First-principles data

At the HSE level, Mn substituting for Cu in 3R-InCuO₂ (1 in 7) (remark: doubtful: it includes the strain energy of another functional's geometry) shows a substitution energy E_sub of -0.4 eV. At the HSE level, N substituting for O in MoTiBa₂O₆ in #139 (1 in 18) (remark: doubtful: the cell isn't fully relaxed) shows a substitution energy E_sub of 2.6 eV. At the BLYP level, Lu substituting for Ti in TiSn₂O₄ in #135 (1 in 4) (remark: doubtful: it includes the strain energy of another functional's geometry) shows a substitution energy E_sub of 0.4 eV. At the GGA-PBEsol level, Se substituting for S (5-fold site) in AgLaBaS₃ in #63 (1 in 18) shows a substitution energy E_sub of 0.2 eV.